First-principles data

Sn4Ge10SiC (P1)
functional: DFT (r2SCAN)
mean interatomic distance between carbon and its 4 nearest neighbouring atoms: 2.163 Å